Compound & System & Functional & Remark & Peak cross-section of the O K-edge absorption (1st of 3 peaks) [Mb] & Peak cross-section of the O K-edge absorption (2nd of 3 peaks) [Mb] & Peak cross-section of the O K-edge absorption (3rd of 3 peaks) [Mb] \\
\hline
amorphous InGaZnO4 generated with a cooling rate of 270 K/ps & O atom (of a hydroxyl; neighbours In at 2.15 Å (which has 5 O), In at 2.18 Å (6 O), In at 2.43 Å (7 O); H at 0.978 Å; 0.98 Å from the defect) at interstitial H (charge +1; as a hydroxyl; nearest metals In at 2.6 Å, In at 2.7 Å, In at 2.8 Å, Ga at 2.8 Å and Zn at 2.9 Å), 1 eV broadening, energy scale calibrated to ZnO's measured peak & r²SCAN with half a core hole & not checked against measurements; a learned potential made the glass; includes a lasting rearrangement of the glass & 0.71 & 1.07 & 1.27 \\